{"formula": "Cs6OTe2", "sg": "Fm-3m", "xc": "r²SCAN", "lowest optical phonon frequency at Γ (imaginary shown as negative) [cm-1]": 22.98, "average high-frequency dielectric constant": 4.105, "polarization-averaged long-wavelength refractive index": 2.026, "optical birefringence (extraordinary minus ordinary)": 0.000}
{"formula": "InGaS3", "sg": "Cmc21", "xc": "PET-OMat-S+D3(BJ) (machine-learned potential)", "lowest optical phonon frequency at Γ (imaginary shown as negative) [cm-1]": 39.92}